DFT (PBEsol) run on FeAl (Pm-3m) finished: formation energy = -0.34 eV/atom; vs lab value: formation enthalpy -51.04 kJ/mol (298 K)
r2SCAN-L run on MgLi2GeS4 (I-42m) finished: formation energy = -1.17 eV/atom
SevenNet-l3i5 (machine-learned potential) run on Rh2Cu7 (Fmmm) finished: formation energy = 0.06 eV/atom
r2SCAN meta-GGA run on Y4PtAl3 (Pmm2) finished: formation energy = -0.71 eV/atom
r2SCAN+D3(BJ) run on C18H12N2Te2 (C2) finished: formation energy = 0.09 eV/atom
MS0 run on C32H34N2O2S2 (P-1) (remark: doubtful: it includes the strain energy of another functional's geometry) finished: formation energy = -0.18 eV/atom
r2SCAN meta-GGA run on RhNi2Cu2Al5 (P4mm) finished: formation energy = -0.59 eV/atom
r2SCAN+D3(BJ) run on β-indium monoselenide (P63/mmc), P63/mmc starting geometry finished: formation energy = -0.67 eV/atom; vs lab value: InSe (phase not stated): formation enthalpy -118 kJ/mol (powder, 298.15 K, uncertainty 13 kJ/mol, auxiliary data not documented, oxygen combustion calorimetry)